1. aluminum niobium oxide AlNbO4 (space group I41md): DFT-LDA (remark: doubtful: it includes the strain energy of another functional's geometry) formation enthalpy -3.16 eV atom⁻¹